Calculated properties

When PdSeS (C2/m) is calculated with DFT (r2SCAN), the imaginary part of the interband dielectric function at 3 eV is 13 and the imaginary part of the interband dielectric function at 5 eV is 5.0.
We ran DFT (r2SCAN) on SrMg2Si2 (No. 139) and found that its imaginary part of the interband dielectric function at 0.5 eV is 5.6, its imaginary part of the interband dielectric function at 0.75 eV is 5.0, its imaginary part of the interband dielectric function at 1 eV is 5.9, its imaginary part of the interband dielectric function at 1.25 eV is 6.5, its imaginary part of the interband dielectric function at 1.5 eV is 13 and its imaginary part of the interband dielectric function at 2 eV is 17.
When Zn2In (P63/mmc) is calculated with DFT (r2SCAN), the imaginary part of the interband dielectric function at 3 eV is 6.3 and the imaginary part of the interband dielectric function at 5 eV is 1.1.
When Ag2Zn3Ga8 (No. 65) is calculated with DFT (r2SCAN), the imaginary part of the interband dielectric function at 3 eV is 10 and the imaginary part of the interband dielectric function at 5 eV is 2.9.
When Pt2HfAl (P63/mmc) is calculated with DFT (r2SCAN), the imaginary part of the interband dielectric function at 3 eV is 16 and the imaginary part of the interband dielectric function at 5 eV is 9.3.
When MgRh2Sn (No. 225) is calculated with DFT (r2SCAN), the imaginary part of the interband dielectric function at 0.5 eV is 18, the imaginary part of the interband dielectric function at 0.75 eV is 25, the imaginary part of the interband dielectric function at 1 eV is 22, the imaginary part of the interband dielectric function at 1.25 eV is 20, the imaginary part of the interband dielectric function at 1.5 eV is 17 and the imaginary part of the interband dielectric function at 2 eV is 16.
We ran DFT (r2SCAN) on Nb4Rh5Ir (No. 2) and found that its imaginary part of the interband dielectric function at 0.5 eV is 111, its imaginary part of the interband dielectric function at 0.75 eV is 71, its imaginary part of the interband dielectric function at 1 eV is 59, its imaginary part of the interband dielectric function at 1.25 eV is 47, its imaginary part of the interband dielectric function at 1.5 eV is 41 and its imaginary part of the interband dielectric function at 2 eV is 33.
We ran DFT (r2SCAN) on Ca3Mg2Rh (No. 15) and found that its imaginary part of the interband dielectric function at 0.5 eV is 70, its imaginary part of the interband dielectric function at 0.75 eV is 44, its imaginary part of the interband dielectric function at 1 eV is 27, its imaginary part of the interband dielectric function at 1.25 eV is 18, its imaginary part of the interband dielectric function at 1.5 eV is 13 and its imaginary part of the interband dielectric function at 2 eV is 11.